initially clean m-HfO2(-111) with an adsorbed HF density of 1.5 × 10¹⁴ cm⁻², reaction HF(g) → HF(surface, split or whole), cell area 1.31 nm²
functional: rev-vdW-DF2//r²SCAN+rVV10
remark: not checked against measurements
mean energy change of the reaction on going from zero to this coverage: -1.94 eV
coverage-averaged reaction energy, 0.8 nm⁻² → this coverage: -1.93 eV